When Dy₃Se₄O₁₂F (P6₃mc, hexagonal) is calculated with DFT-r2SCAN (remark: has imaginary modes), the highest polar longitudinal frequency is 893 cm-1.
When Ba3GaN3 (P63/m) is calculated with DFT-r2SCAN, the highest polar longitudinal frequency is 583 cm-1.
When VO₅P (P4/n, tetragonal) is calculated with r2SCAN and r2SCAN+rVV10, the highest polar longitudinal frequency is 1221 cm-1.
When ZnNaAs (P4/nmm, tetragonal) is calculated with DFT-r2SCAN, the highest polar longitudinal frequency is 237 cm-1.
When Na2C2O4 (P21/c) is calculated with DFT-r2SCAN, the highest polar longitudinal frequency is 1742 cm-1.
We ran DFT-r2SCAN on Na₂Te₂O₅ (C2/c, monoclinic) and found that its highest polar longitudinal frequency is 801 cm-1.
When Ba₄O₃F₂ (C2/m, monoclinic) is calculated with DFT-r2SCAN, the highest polar longitudinal frequency is 411 cm-1.
We ran DFT-r2SCAN on CaSiTeO₆ (P312, trigonal) and found that its highest polar longitudinal frequency is 827 cm-1.
When Ga₂MgS₄ (I-4, tetragonal) is calculated with DFT-r2SCAN, the highest polar longitudinal frequency is 410 cm-1.
We ran DFT-r2SCAN on hexagonal LiIO₃ and found that its highest polar longitudinal frequency is 840 cm-1.
When ZrOF₂ (Pca2₁, orthorhombic) is calculated with r2SCAN and r2SCAN+rVV10, the highest polar longitudinal frequency is 802 cm-1.
We ran DFT-r2SCAN on Bi₂DyO₄I (P4/mmm, tetragonal) and found that its highest polar longitudinal frequency is 518 cm-1.
We ran DFT-r2SCAN on RbCaCO₃F (P-62m, hexagonal) and found that its highest polar longitudinal frequency is 1535 cm-1.
When NdCsP₄O₁₂ (P2₁, monoclinic) is calculated with DFT-r2SCAN, the highest polar longitudinal frequency is 1350 cm-1.
We ran DFT-r2SCAN on MgNH (P6/m) and found that its highest polar longitudinal frequency is 3440 cm-1.
When CrCsP₂S₇ (C2, monoclinic) is calculated with r2SCAN and HSE06, the highest polar longitudinal frequency is 622 cm-1.
We ran DFT-r2SCAN on V₃InO₉ (C2/c, monoclinic) and found that its highest polar longitudinal frequency is 1044 cm-1.
We ran r2SCAN and r2SCAN+rVV10 on Ba4As2S (I-42d) and found that its highest polar longitudinal frequency is 207 cm-1.
When ZrO2 (Pnma) is calculated with DFT-r2SCAN, the highest polar longitudinal frequency is 736 cm-1. Experiment gives ZrO2 (fluorite, Fm-3m) a zone-centre LO phonon of 680 cm⁻¹.
When Ga₂CuAsSe₂ (Cmc2₁, orthorhombic) is calculated with DFT-r2SCAN, the highest polar longitudinal frequency is 291 cm-1.
We ran r2SCAN+U and HSE06 on σ-Ni₂P₂O₇ and found that its highest polar longitudinal frequency is 1257 cm-1.
When CuMn2(PO4)3 (P-1) is calculated with r2SCAN+U and PBEsol+U, the highest polar longitudinal frequency is 1246 cm-1.
We ran DFT-r2SCAN on HfSrF₆ (Cmme, orthorhombic) (remark: has imaginary modes) and found that its highest polar longitudinal frequency is 581 cm-1.
When CrPdGeO₆ (P4₂nm, tetragonal) is calculated with r2SCAN and PBEsol+U, the highest polar longitudinal frequency is 789 cm-1.
When lepidocrocite (FeO₂H) (Cmc2₁, orthorhombic) is calculated with r2SCAN+U+rVV10 and HSE06, the highest polar longitudinal frequency is 3286 cm-1.
We ran DFT-r2SCAN on Sr3MgGe2O8 (C2/c) and found that its highest polar longitudinal frequency is 858 cm-1.
We ran DFT-r2SCAN on TeO₂ (P-1, triclinic) and found that its highest polar longitudinal frequency is 756 cm-1.
When KIO4 (I41/a) is calculated with DFT-r2SCAN, the highest polar longitudinal frequency is 884 cm-1.
We ran DFT-r2SCAN on YbHCl (P4/nmm, tetragonal) and found that its highest polar longitudinal frequency is 1101 cm-1.
We ran r2SCAN and PBEsol+U on Cr₂MnSe₄ (C2/m, monoclinic) and found that its highest polar longitudinal frequency is 284 cm-1.
When KCu₂S₂O₁₀H₂ (C2/m, monoclinic) is calculated with r2SCAN and HSE06, the highest polar longitudinal frequency is 3631 cm-1.
We ran DFT-r2SCAN on InCu₃BaS₄ (Ama2, orthorhombic) and found that its highest polar longitudinal frequency is 344 cm-1.